Simulation summary

Within r2SCAN+rVV10, the reaction B-N + HCl → B-Cl + H-N of one molecule with one B-N bond in sp²-bonded amorphous phase of BN (single representative site, originally r(B–N) = 1.44 Å, 3 N on the target B, 3 B on the leaving N, angles to the bond 110°/119°, molecule alongside prior to reaction) (remark: the glass is a bond-switching model) is found to have a r(B_attacked–N_leaving) of 1.44 Å, a d(B–Cl) between the attacked atom and the Cl from the molecule of 4.07 Å, an internuclear distance r from the transferred H to the Cl of the attacking molecule of 1.30 Å and an interatomic distance between the departing N and the migrating H of 3.87 Å.